First-principles data

formula & space group & system & method & ionization potential [eV] \\
\hline
AlInAg$_2$Se$_4$ & I$\bar{4}$ & (100) slab, 9.0 Å film & PBE+D3(BJ) & 5.70 \\
ZrO2 & P42/nmc & (100) surface, 3.6 Å film & r2SCAN meta-GGA & 6.54 \\